amorphous SiBCN with 8 at.% H (Si28B24N54C8H10 model), reaction Si-C + H2O → Si-OH + H-C of one molecule with one Si-C bond, average of 3 typical bonds by PBE0-D3(BJ) on r2SCAN+rVV10 geometries (remark: the same calculation in r2SCAN+rVV10 missed its lab check on reaction energies; the glass is a bond-switching model; this glass's gap and easiest reactions may be those of defects; many such bonds gave no path; at some sites the attacked bond doesn't fully break) → product-state energy with the free molecule plus empty glass as the zero of energy (negative = more stable) 1.66 eV
amorphous InGaZnO4 generated with a cooling rate of 3 K/ps, In atom (neighbours O at 2.09, 2.14, 2.19, 2.22, 2.36 and 2.52 Å; nearest metal Ga at 3.25 Å), melt-quench model no. 4, without defects by r2SCAN ΔSCF (remark: not checked against measurements; a learned potential made the glass) → In 3d core-level shift (CLS) from the mean In binding energy in the pristine film 0.14 eV
a-SiO2 slab with 4.1 surface OH per nm², reaction O-H* + HfCl4 → O-HfCl3* + HCl at a full inhibitor layer of tris(dimethylamino)(methyl)silane (bound by SiMe(NMe2)3 + H* → SiC5H15N2* + C2H7N; 1.4 per nm²), A = 1.45 nm² per cell by rev-vdW-DF2//r2SCAN+rVV10 (remark: not checked against measurements; one patch of a glass that a learned potential made; the slab has a lower form) → ΔE‡ relative to the separated reactants 0.12 eV, Ea from the adsorbed state 0.74 eV, ΔE‡ shift of the TS level by the inhibitor (inhibited − uninhibited, best site on each) 0.59 eV, reaction energy before product desorption, relative to the separated reactants 0.09 eV, overall energy change of reaction from isolated reactants to isolated products 0.33 eV
NaCl-type Al0.67Sc0.33N with B substituting 4.17% of the cations, zero external stress, random alloy modelled by one Al30Sc16B2N48 SQS by GGA-PBEsol (remark: not checked against measurements) → cell parameter a 4.218 Å